Simulation summary

At the PBEsol level, tetragonal Sc2CuS4 [I4/mmm] shows a formation energy per atom of -1.01 eV/atom.
According to SCAN, CaF2-type nickel disilicide (+2% strain applied along the [111] axis) has an electronic density of states near the Fermi level (within about 0.2 eV) of 0.277 states/eV per atom, a mean Fermi velocity ⟨v_F⟩ of 6.455 10⁵ m/s, a strain energy of 2.209 meV per atom and a σ (uniaxial, tension positive) of 3.051 GPa.